Calculated properties

| Crystal | Symmetry | Case | Functional | Result |
|---|---|---|---|---|
| nitrosyl hexafluorophosphate ((NO)(PF$_{6}$)) | P2$_{1}$3 | - | r²SCAN+rVV10 | E$_{f}$ -2.1 eV/atom |
| Ba3 Na4 O24 Sr1 Ta4 Ti4 | R3m | - | DD-r²SCANH with spin-orbit coupling | theoretical band gap 4.1 eV |
| Al2 Mo1 Re1 Si2 | P4mm | - | r²SCAN | theoretical band gap 0.0 eV |
| In3 Li2 Sn3 | I$\bar{4}$m2 | - | r²SCAN, from the Fermi surface | ⟨ħω_p⟩ 3.67 eV |
| Dy1 F4 Na1 | P3 | - | HSE06 | bulk modulus calculated with the HSE06 hybrid functional 82 GPa; G$_{HSE06}$ 44 GPa; E (HSE06) 111 GPa |
| GaHf2TaO8 | I-42m | - | PBEsol | largest e$_{33}$ over all crystal orientations 3.20 C/m²; piezoelectric voltage coefficient g$_{33}$ along the direction of its maximum 189.0 mV m/N; hydrostatic piezoelectric strain constant 0.0 pC/N; maximum electromechanical coupling coefficient k_t² 11.6 %; k²_max (thickness-shear mode) 91.1 % |
| Mg1 O6 Rh2 Ti1 | R3 | temperature: 300 | PBEsol | lattice thermal conductivity along the most conductive direction at 300 K from the Boltzmann transport equation with PBEsol 17.80 W/(m K); average lattice thermal conductivity of the isotopically pure crystal at 300 K (BTE, PBEsol) 14.87 W/(m K); τ$_{4ph}$⁻¹/τ$_{tot}$⁻¹ of heat-carrying modes (300 K, BTE, PBEsol) 3.9 %; thermal-conductivity-weighted median phonon mean free path Λ$_{50}$ at 300 K (Boltzmann transport, PBEsol) 54.7 nm; lattice thermal conductivity along the a axis at 300 K from the Boltzmann transport equation with the PBEsol functional 13.31 W/(m K); b-axis lattice thermal conductivity κ$_{lat}$ at 300 K (PBEsol, phonon BTE) 13.31 W/(m K) |
| La1 Pd1 Pr6 | P$\bar{6}$m2 | - | r²SCAN | E$_{f}$ -0.1 eV/atom |
| Ge2 Ir1 Pt1 Ta1 Ti1 | R3m | - | HSE06 | theoretical band gap 1.7 eV |
| Li1 Te2 Zr1 | P$\bar{3}$m1 | - | r²SCAN+D4 | magnetic moment per atom 0.0 μ_B/atom |
| Pt4 Se1 Te3 | R3m | - | r²SCAN+D4 | bulk modulus B 64 GPa |
| Pt2Si | P63/mmc | - | r²SCAN | magnetic moment per atom 0.0 μ_B/atom |